Calculated properties

formula; space group; theory; remark; result
rhombohedral RhYF₆; R3̄; r2SCAN; -; "high-frequency dielectric constant 2.56; ionic dielectric constant 3.16; refractive index (RI) 1.60; n_max − n_min 0.040; reflectance R (hν < E_g) 0.053; electronic dipole polarizability 9.59 Å³ per formula unit"
Dion–Jacobson layered perovskite Nb₃Sr₂CsO₁₀; -; r2SCAN; has imaginary modes; "high-frequency dielectric constant 4.28; refractive index (RI) 2.07; n_max − n_min 0.137; reflectance R (hν < E_g) 0.121; electronic dipole polarizability 29.9 Å³ per formula unit; max. polar LO freq. 940 cm⁻¹"
tetragonal ScK₂Si₄O₁₀F; I4/m; HSE06; -; "high-frequency dielectric constant 2.39; refractive index (RI) 1.54; n_max − n_min 0.023; reflectance R (hν < E_g) 0.046; electronic dipole polarizability 19.4 Å³ per formula unit"
tetragonal CeI₄O₁₂; P4₂/n; HSE06; -; "high-frequency dielectric constant 4.21; refractive index (RI) 2.05; n_max − n_min 0.129; reflectance R (hν < E_g) 0.119; electronic dipole polarizability 31.4 Å³ per formula unit"